DFT results

Calculations on La6OsO12 (R-3) with DFT (r2SCAN) yield a nearest-neighbour bond length d(Os–O) of 1.95 Å and a nearest-neighbour bond length d(La–O) of 2.33 Å. Calculations on rhombohedral Na4LaNp3Se8 (R-3m, rhombohedral) with r²SCAN+rVV10 yield a nearest-neighbour bond length d(Np–Se) of 2.95 Å, a nearest-neighbour bond length d(La–Se) of 2.99 Å and a nearest-neighbour bond length d(Na–Se) of 3.01 Å. Calculations on trigonal ScHfN (P3m1, trigonal) with DFT (r2SCAN) yield a nearest-neighbour bond length d(Hf–N) of 2.23 Å and a nearest-neighbour bond length d(Sc–N) of 2.23 Å. With DFT (r2SCAN), we obtain for rhombohedral Y3AuZn8 (R3m, rhombohedral) a nearest-neighbour Zn–Zn distance of 2.63 Å, a nearest-neighbour bond length d(Y–Zn) of 3.02 Å and a nearest-neighbour bond length d(Au–Zn) of 3.10 Å. With DFT (r2SCAN), we obtain for cubic Rb2CuRhF6 (Fm-3m, cubic) a nearest-neighbour bond length d(Rh–F) of 2.04 Å, a nearest-neighbour bond length d(Cu–F) of 2.11 Å and a nearest-neighbour bond length d(Rb–F) of 2.94 Å. Calculations on monoclinic K4Ge(P2S6)2 (C2/c, monoclinic) with r²SCAN+rVV10 yield a nearest-neighbour bond length d(P–S) of 1.96 Å, a nearest-neighbour bond length d(Ge–S) of 2.22 Å and a nearest-neighbour bond length d(K–S) of 3.15 Å. With DFT (r2SCAN), we obtain for orthorhombic Mn3Al (Pmmm, orthorhombic) a nearest-neighbour Mn–Mn distance of 2.61 Å and a nearest-neighbour bond length d(Mn–Al) of 2.65 Å. Calculations on orthorhombic Sc2Sn (Cmcm, orthorhombic) with DFT (r2SCAN) yield a nearest-neighbour bond length d(Sc–Sn) of 3.03 Å.